Calculated properties

Crystal  Symmetry  Functional  Mean interband ε2 from 800 to 2500 nm
MgRh6Sb4  P-6m2  r2SCAN  28